Relaxed structures from a DFT study of AlH(EtCp) adsorbed on Al-terminated Ni2Al3(10-11)

They can include metastable forms and reference structures, such as a clean host or a free molecule. Learned potentials proposed many of the starting structures, and made any amorphous part.

A slab (Al61C7H10Ni30), relaxed in rev-vdW-DF2 with the first 50 atoms held:
108
Lattice="11.7163 0 0 -5.5533 10.3166 0 0 0 27.5" pbc="T T F"
Al 5.361 1.13 6
Al 1.908 3.193 6
Al -1.546 5.256 6
Al 6.716 7.32 6
Al 3.262 9.383 6
Al 2.685 0.572 6.108
Al 8.154 1.882 6.054
Al -0.769 2.635 6.108
Al 4.7 3.946 6.054
Al 7.493 4.698 6.108
Al 1.246 6.009 6.054
Al 4.039 6.762 6.108
Al -2.208 8.072 6.054
Al 0.585 8.825 6.108
Al 6.055 10.136 6.054
Ni 9.837 0.777 7.418
Ni 6.383 2.841 7.418
Ni 2.929 4.904 7.418
Ni -0.524 6.967 7.418
Ni -3.978 9.031 7.418
Ni 7.162 0.221 7.528
Ni 3.708 2.284 7.528
Ni 0.254 4.348 7.528
Ni -3.2 6.411 7.528
Ni 5.063 8.474 7.528
Al 2.598 0.427 8.839
Al -0.856 2.49 8.839
Al 7.407 4.553 8.839
Al 3.953 6.617 8.839
Al 0.499 8.68 8.839
Al 5.391 1.179 8.892
Al 8.184 1.932 8.946
Al 1.937 3.243 8.892
Al 4.73 3.995 8.946
Al -1.517 5.306 8.892
Al 1.276 6.059 8.946
Al 6.746 7.369 8.892
Al -2.178 8.122 8.946
Al 3.292 9.433 8.892
Al 6.085 10.185 8.946
Ni 7.074 0.074 10.257
Ni 3.62 2.138 10.257
Ni 0.166 4.201 10.257
Ni -3.287 6.264 10.257
Ni 4.975 8.328 10.257
Ni 0.945 1.582 10.366
Ni 9.207 3.645 10.366
Ni 5.753 5.708 10.366
Ni 2.299 7.771 10.366
Ni -1.155 9.835 10.366
Al 8.114 1.792 11.643
Al 4.644 3.861 11.637
Al 1.197 5.921 11.64
Al -2.265 7.996 11.64
Al 2.613 0.446 11.711
Al -0.846 2.511 11.713
Al 7.414 4.566 11.698
Al 3.98 6.664 11.741
Al 0.511 8.701 11.708
Al 5.998 10.04 11.669
Al 5.42 1.22 11.768
Al 1.956 3.276 11.77
Al -1.496 5.351 11.768
Al 6.776 7.404 11.779
Al 3.308 9.474 11.781
Ni 0.841 1.409 13.19
Ni 9.09 3.481 13.186
Ni 5.633 5.522 13.168
Ni 2.191 7.58 13.171
Ni -1.243 9.653 13.189
Ni 9.909 0.854 13.257
Ni 6.444 2.918 13.268
Ni 2.964 4.965 13.256
Ni -0.486 7.055 13.264
Ni -3.939 9.133 13.252
Al 8.021 1.605 14.417
Al 4.539 3.66 14.41
Al 7.522 4.795 14.441
Al 1.079 5.751 14.423
Al -2.396 7.811 14.41
Al 2.737 0.628 14.473
Al 5.374 1.098 14.47
Al -0.752 2.697 14.479
Al 1.884 3.172 14.484
Al -1.566 5.245 14.468
Al 4.009 6.711 14.54
Al 6.667 7.324 14.487
Al 0.643 8.876 14.463
Al 3.277 9.343 14.493
Al 5.993 10.024 14.59
H 5.888 9.864 16.321
Al 4.957 8.316 16.402
H 6.253 4.952 16.871
H 3.243 5.233 17.795
C 6.171 5.167 17.964
C 3.775 6.157 18.027
H 8.02 6.32 17.989
H 2.122 7.649 18.128
C 5.181 6.271 18.161
C 3.183 7.419 18.207
H 8.238 4.595 18.331
H 5.77 4.239 18.408
C 5.476 7.643 18.401
C 4.211 8.372 18.43
C 7.571 5.453 18.5
H 6.441 8.055 18.693
H 4.085 9.402 18.761
H 7.549 5.664 19.58

A slab (Al61C7H10Ni30), relaxed in rev-vdW-DF2 with the first 50 atoms held:
108
Lattice="11.7163 0 0 -5.5533 10.3166 0 0 0 27.5" pbc="T T F"
Al 5.361 1.13 6
Al 1.908 3.193 6
Al -1.546 5.256 6
Al 6.716 7.32 6
Al 3.262 9.383 6
Al 2.685 0.572 6.108
Al 8.154 1.882 6.054
Al -0.769 2.635 6.108
Al 4.7 3.946 6.054
Al 7.493 4.698 6.108
Al 1.246 6.009 6.054
Al 4.039 6.762 6.108
Al -2.208 8.072 6.054
Al 0.585 8.825 6.108
Al 6.055 10.136 6.054
Ni 9.837 0.777 7.418
Ni 6.383 2.841 7.418
Ni 2.929 4.904 7.418
Ni -0.524 6.967 7.418
Ni -3.978 9.031 7.418
Ni 7.162 0.221 7.528
Ni 3.708 2.284 7.528
Ni 0.254 4.348 7.528
Ni -3.2 6.411 7.528
Ni 5.063 8.474 7.528
Al 2.598 0.427 8.839
Al -0.856 2.49 8.839
Al 7.407 4.553 8.839
Al 3.953 6.617 8.839
Al 0.499 8.68 8.839
Al 5.391 1.179 8.892
Al 8.184 1.932 8.946
Al 1.937 3.243 8.892
Al 4.73 3.995 8.946
Al -1.517 5.306 8.892
Al 1.276 6.059 8.946
Al 6.746 7.369 8.892
Al -2.178 8.122 8.946
Al 3.292 9.433 8.892
Al 6.085 10.185 8.946
Ni 7.074 0.074 10.257
Ni 3.62 2.138 10.257
Ni 0.166 4.201 10.257
Ni -3.287 6.264 10.257
Ni 4.975 8.328 10.257
Ni 0.945 1.582 10.366
Ni 9.207 3.645 10.366
Ni 5.753 5.708 10.366
Ni 2.299 7.771 10.366
Ni -1.155 9.835 10.366
Al 8.114 1.791 11.647
Al 4.657 3.862 11.637
Al 1.196 5.923 11.647
Al -2.267 8.004 11.641
Al 2.61 0.453 11.722
Al -0.835 2.532 11.738
Al 7.422 4.576 11.715
Al 3.974 6.648 11.726
Al 0.511 8.703 11.71
Al 3.313 9.479 11.747
Al 6.003 10.036 11.67
Al 5.419 1.218 11.774
Al 1.974 3.279 11.762
Al -1.5 5.369 11.75
Al 6.777 7.404 11.763
Ni 9.915 0.836 13.217
Ni 0.818 1.412 13.186
Ni 9.099 3.479 13.175
Ni 5.638 5.513 13.195
Ni 2.19 7.578 13.197
Ni -1.259 9.654 13.208
Ni 6.447 2.913 13.281
Ni 2.978 4.986 13.264
Ni -0.479 7.069 13.259
Ni -3.946 9.118 13.273
Al 8.055 1.621 14.433
Al 4.522 3.645 14.404
Al -1.557 5.251 14.439
Al 1.071 5.733 14.429
Al -2.395 7.799 14.412
Al 3.306 9.349 14.423
Al 2.718 0.648 14.469
Al 5.38 1.1 14.484
Al 1.865 3.178 14.456
Al 7.537 4.779 14.467
Al 4.065 6.799 14.5
Al 6.66 7.325 14.454
Al 0.65 8.893 14.467
Al -0.8 2.681 14.581
Al 5.968 9.972 14.594
H 11.568 0.021 16.256
Al 10.689 1.529 16.84
H 5.149 8.666 17.861
H 8.443 0.003 17.967
H -4.201 9.596 17.953
H 8.218 2.692 18.181
C 9.225 0.687 18.296
C 9.095 2.105 18.445
C 10.543 0.304 18.7
C 5.518 9.215 18.746
H 7.353 8.055 18.819
C -4.675 9.109 18.819
C -1.383 2.611 18.886
C -0.476 1.511 19.02
H -1.129 3.659 19.021
H 0.561 1.578 19.339
H 5.072 8.708 19.621
H -4.28 9.575 19.734

A slab (Al61C7H10Ni30), relaxed in rev-vdW-DF2 with the first 50 atoms held:
108
Lattice="11.7163 0 0 -5.5533 10.3166 0 0 0 27.5" pbc="T T F"
Al 5.361 1.13 6
Al 1.908 3.193 6
Al -1.546 5.256 6
Al 6.716 7.32 6
Al 3.262 9.383 6
Al 2.685 0.572 6.108
Al 8.154 1.882 6.054
Al -0.769 2.635 6.108
Al 4.7 3.946 6.054
Al 7.493 4.698 6.108
Al 1.246 6.009 6.054
Al 4.039 6.762 6.108
Al -2.208 8.072 6.054
Al 0.585 8.825 6.108
Al 6.055 10.136 6.054
Ni 9.837 0.777 7.418
Ni 6.383 2.841 7.418
Ni 2.929 4.904 7.418
Ni -0.524 6.967 7.418
Ni -3.978 9.031 7.418
Ni 7.162 0.221 7.528
Ni 3.708 2.284 7.528
Ni 0.254 4.348 7.528
Ni -3.2 6.411 7.528
Ni 5.063 8.474 7.528
Al 2.598 0.427 8.839
Al -0.856 2.49 8.839
Al 7.407 4.553 8.839
Al 3.953 6.617 8.839
Al 0.499 8.68 8.839
Al 5.391 1.179 8.892
Al 8.184 1.932 8.946
Al 1.937 3.243 8.892
Al 4.73 3.995 8.946
Al -1.517 5.306 8.892
Al 1.276 6.059 8.946
Al 6.746 7.369 8.892
Al -2.178 8.122 8.946
Al 3.292 9.433 8.892
Al 6.085 10.185 8.946
Ni 7.074 0.074 10.257
Ni 3.62 2.138 10.257
Ni 0.166 4.201 10.257
Ni -3.287 6.264 10.257
Ni 4.975 8.328 10.257
Ni 0.945 1.582 10.366
Ni 9.207 3.645 10.366
Ni 5.753 5.708 10.366
Ni 2.299 7.771 10.366
Ni -1.155 9.835 10.366
Al 8.114 1.792 11.644
Al 4.645 3.862 11.637
Al 1.196 5.92 11.639
Al -2.266 7.996 11.639
Al 2.613 0.446 11.711
Al -0.846 2.51 11.713
Al 7.414 4.566 11.699
Al 3.98 6.663 11.739
Al 0.511 8.702 11.707
Al 6 10.039 11.669
Al 5.42 1.22 11.769
Al 1.956 3.276 11.771
Al -1.496 5.351 11.767
Al 6.776 7.402 11.783
Al 3.31 9.474 11.778
Ni 0.841 1.409 13.191
Ni 9.091 3.481 13.185
Ni 5.631 5.522 13.171
Ni 2.189 7.581 13.167
Ni -1.244 9.653 13.187
Ni 9.909 0.853 13.258
Ni 6.444 2.918 13.269
Ni 2.964 4.965 13.258
Ni -0.488 7.054 13.262
Ni -3.938 9.133 13.253
Al 8.024 1.61 14.42
Al 4.537 3.654 14.408
Al 7.524 4.796 14.441
Al 1.079 5.753 14.421
Al -2.396 7.81 14.409
Al 2.738 0.629 14.472
Al 5.377 1.095 14.471
Al -0.752 2.696 14.48
Al 1.881 3.174 14.485
Al -1.564 5.245 14.467
Al 4.005 6.718 14.535
Al 6.666 7.323 14.496
Al 0.639 8.871 14.465
Al 3.272 9.345 14.489
Al 5.995 10.022 14.591
H 5.887 9.862 16.321
Al 4.938 8.326 16.4
H 5.814 4.872 16.83
H 2.848 5.473 17.766
C 5.75 5.082 17.924
H 7.717 6.021 17.975
C 3.478 6.33 18.005
C 4.887 6.288 18.133
H 2 7.996 18.128
C 3.029 7.649 18.205
H 7.738 4.277 18.293
H 5.244 4.201 18.356
C 5.333 7.618 18.391
C 4.154 8.477 18.435
C 7.17 5.203 18.47
H 6.334 7.915 18.702
H 4.143 9.516 18.76
H 7.165 5.399 19.553

A slab (Al61C7H10Ni30), relaxed in rev-vdW-DF2 with the first 50 atoms held:
108
Lattice="11.7163 0 0 -5.5533 10.3166 0 0 0 27.5" pbc="T T F"
Al 5.361 1.13 6
Al 1.908 3.193 6
Al -1.546 5.256 6
Al 6.716 7.32 6
Al 3.262 9.383 6
Al 2.685 0.572 6.108
Al 8.154 1.882 6.054
Al -0.769 2.635 6.108
Al 4.7 3.946 6.054
Al 7.493 4.698 6.108
Al 1.246 6.009 6.054
Al 4.039 6.762 6.108
Al -2.208 8.072 6.054
Al 0.585 8.825 6.108
Al 6.055 10.136 6.054
Ni 9.837 0.777 7.418
Ni 6.383 2.841 7.418
Ni 2.929 4.904 7.418
Ni -0.524 6.967 7.418
Ni -3.978 9.031 7.418
Ni 7.162 0.221 7.528
Ni 3.708 2.284 7.528
Ni 0.254 4.348 7.528
Ni -3.2 6.411 7.528
Ni 5.063 8.474 7.528
Al 2.598 0.427 8.839
Al -0.856 2.49 8.839
Al 7.407 4.553 8.839
Al 3.953 6.617 8.839
Al 0.499 8.68 8.839
Al 5.391 1.179 8.892
Al 8.184 1.932 8.946
Al 1.937 3.243 8.892
Al 4.73 3.995 8.946
Al -1.517 5.306 8.892
Al 1.276 6.059 8.946
Al 6.746 7.369 8.892
Al -2.178 8.122 8.946
Al 3.292 9.433 8.892
Al 6.085 10.185 8.946
Ni 7.074 0.074 10.257
Ni 3.62 2.138 10.257
Ni 0.166 4.201 10.257
Ni -3.287 6.264 10.257
Ni 4.975 8.328 10.257
Ni 0.945 1.582 10.366
Ni 9.207 3.645 10.366
Ni 5.753 5.708 10.366
Ni 2.299 7.771 10.366
Ni -1.155 9.835 10.366
Al 8.104 1.796 11.647
Al 4.641 3.877 11.641
Al -2.247 7.982 11.646
Al 6.011 10.052 11.637
Al 2.614 0.45 11.715
Al -0.835 2.522 11.726
Al 7.419 4.577 11.711
Al -1.495 5.353 11.747
Al 1.195 5.909 11.671
Al 3.965 6.643 11.722
Al 0.52 8.721 11.738
Al 5.408 1.242 11.751
Al 1.969 3.278 11.762
Al 6.773 7.408 11.775
Al 3.329 9.469 11.762
Ni 0.83 1.387 13.194
Ni 9.097 3.451 13.197
Ni 5.649 5.527 13.208
Ni -0.445 7.026 13.221
Ni 2.174 7.601 13.187
Ni -1.263 9.669 13.176
Ni 9.887 0.859 13.262
Ni 6.429 2.943 13.259
Ni 2.961 4.992 13.274
Ni -3.914 9.104 13.28
Al 5.35 1.125 14.44
Al 7.977 1.603 14.427
Al 4.512 3.672 14.412
Al -1.498 5.219 14.422
Al -2.309 7.807 14.428
Al 5.878 9.836 14.404
Al 2.728 0.654 14.467
Al -0.745 2.668 14.502
Al 1.847 3.201 14.453
Al 7.56 4.768 14.467
Al 4.072 6.836 14.47
Al 6.733 7.29 14.485
Al 3.224 9.366 14.455
Al 1.163 5.849 14.603
Al 0.56 8.874 14.578
H 1.207 6.207 16.271
Al 0.344 7.736 16.843
H -0.218 4.577 17.662
H -2.204 6.615 17.859
H 2.252 5.017 18.048
C -1.316 7.124 18.229
H -1.921 9.286 18.193
C -1.179 8.53 18.445
C 0.146 4.995 18.618
C -0.103 6.479 18.63
H 1.708 3.498 18.786
C 1.604 4.591 18.829
C 0.124 8.773 18.922
C 0.803 7.515 19.02
H 0.567 9.747 19.114
H -0.482 4.537 19.402
H 1.825 7.369 19.36
H 1.979 4.925 19.808

A slab (Al61C7H10Ni30), relaxed in rev-vdW-DF2 with the first 50 atoms held:
108
Lattice="11.7163 0 0 -5.5533 10.3166 0 0 0 27.5" pbc="T T F"
Al 5.361 1.13 6
Al 1.908 3.193 6
Al -1.546 5.256 6
Al 6.716 7.32 6
Al 3.262 9.383 6
Al 2.685 0.572 6.108
Al 8.154 1.882 6.054
Al -0.769 2.635 6.108
Al 4.7 3.946 6.054
Al 7.493 4.698 6.108
Al 1.246 6.009 6.054
Al 4.039 6.762 6.108
Al -2.208 8.072 6.054
Al 0.585 8.825 6.108
Al 6.055 10.136 6.054
Ni 9.837 0.777 7.418
Ni 6.383 2.841 7.418
Ni 2.929 4.904 7.418
Ni -0.524 6.967 7.418
Ni -3.978 9.031 7.418
Ni 7.162 0.221 7.528
Ni 3.708 2.284 7.528
Ni 0.254 4.348 7.528
Ni -3.2 6.411 7.528
Ni 5.063 8.474 7.528
Al 2.598 0.427 8.839
Al -0.856 2.49 8.839
Al 7.407 4.553 8.839
Al 3.953 6.617 8.839
Al 0.499 8.68 8.839
Al 5.391 1.179 8.892
Al 8.184 1.932 8.946
Al 1.937 3.243 8.892
Al 4.73 3.995 8.946
Al -1.517 5.306 8.892
Al 1.276 6.059 8.946
Al 6.746 7.369 8.892
Al -2.178 8.122 8.946
Al 3.292 9.433 8.892
Al 6.085 10.185 8.946
Ni 7.074 0.074 10.257
Ni 3.62 2.138 10.257
Ni 0.166 4.201 10.257
Ni -3.287 6.264 10.257
Ni 4.975 8.328 10.257
Ni 0.945 1.582 10.366
Ni 9.207 3.645 10.366
Ni 5.753 5.708 10.366
Ni 2.299 7.771 10.366
Ni -1.155 9.835 10.366
Al 8.108 1.795 11.635
Al 4.64 3.867 11.644
Al -2.247 7.985 11.638
Al 6 10.05 11.639
Al 2.611 0.447 11.707
Al -0.828 2.537 11.742
Al 7.415 4.567 11.702
Al 1.187 5.915 11.669
Al 3.966 6.634 11.712
Al 0.508 8.703 11.711
Al 5.413 1.225 11.768
Al 1.965 3.278 11.779
Al -1.502 5.348 11.784
Al 6.775 7.409 11.767
Al 3.311 9.465 11.771
Ni 0.828 1.395 13.168
Ni 9.1 3.449 13.176
Ni 5.664 5.528 13.184
Ni 2.197 7.599 13.188
Ni -1.274 9.67 13.185
Ni 9.876 0.837 13.257
Ni 6.421 2.931 13.272
Ni 2.962 5.003 13.257
Ni -0.453 7.053 13.253
Ni -3.92 9.105 13.262
Al 7.973 1.596 14.401
Al 4.52 3.702 14.421
Al 7.561 4.767 14.448
Al -2.349 7.784 14.408
Al 5.909 9.867 14.424
Al 2.698 0.642 14.463
Al 5.319 1.127 14.467
Al -0.796 2.583 14.542
Al 1.864 3.186 14.49
Al -1.52 5.217 14.499
Al 4.085 6.805 14.478
Al 6.715 7.296 14.466
Al 0.612 8.903 14.472
Al 3.258 9.35 14.485
Al 1.177 5.906 14.589
H 1.096 5.736 16.318
Al 0.176 4.181 16.399
H 8.515 4.118 17.123
H 8.03 1.63 17.19
H 10.295 1.044 17.811
H 6.727 2.577 17.935
C -0.926 1.989 18.035
C 7.786 2.297 18.037
H 1.22 1.381 18.1
C 8.682 3.531 18.054
C 0.464 2.159 18.2
C -1.571 3.237 18.182
C 0.728 3.528 18.426
C -0.558 4.219 18.406
H 1.68 3.973 18.709
H -0.725 5.246 18.732
H 8.372 4.206 18.871
H 7.899 1.702 18.956
